When BeZn2S3 (space group Imm2) (at 9 GPa) is calculated with DFT (r2SCAN), the largest Be–ligand distance in the first coordination shell is 2.094 Å and the change in cell volume is -8.532 %.
When MgBeSn2P2As2 (space group P1) (+1% biaxial strain in the (001) plane) is calculated with hybrid DFT (HSE06), the largest Be–ligand distance in the first coordination shell is 2.321 Å and the lattice strain perpendicular to the (001) planes is -0.924 %.